Simulation summary

## F on O's site in amorphous In-Zn oxide (In:Zn = 1:1), at an O site originally bonded to Zn at 1.93 Å, Zn at 1.95 Å, In at 2.05 Å, Zn at 2.18 Å
HSE06 results
remark: a learned potential made the glass; not checked against measurements; one site in one model
Fermi level, counted upwards from the conduction band minimum, at which the ion takes two electrons and parts into a neutral O vacancy and a distant ion (charge +1): 0.49 eV

## one F atom replacing one O atom in amorphous In-Zn oxide (In:Zn atomic ratio 1:2), mean over sites
HSE06 results
remark: a learned potential made the glass; not checked against measurements; some of the neutral vacancies are shallow in r2SCAN, and may ionise in a larger cell
Fermi level, counted upwards from the conduction band minimum, at which the ion takes two electrons and parts into a neutral O vacancy and a distant ion (charge +1): 0.71 eV

## fluorine substituting for oxygen in amorphous InGaZnO₄ generated with a cooling rate of 270 K/ps, at an O site originally bonded to Ga at 1.87 Å, Zn at 2.03 Å, Zn at 2.05 Å, In at 2.26 Å
HSE06 results
remark: a learned potential made the glass; not checked against measurements; one site in one model; may include the glass's own relaxation; includes a lasting rearrangement of the glass
Fermi level, counted upwards from the conduction band minimum, at which the ion takes two electrons and parts into a neutral O vacancy and a distant ion (charge +1): 0.62 eV

## one F atom replacing one O atom in amorphous In-Ga oxide (In:Ga atomic ratio 1:2), at an O site originally bonded to Ga at 1.78 Å, In at 2.05 Å, In at 2.12 Å
HISS results
remark: a learned potential made the glass; not checked against measurements; one site in one model
Fermi level, counted upwards from the conduction band minimum, at which the ion takes two electrons and parts into a neutral O vacancy and a distant ion (charge +1): 0.00 eV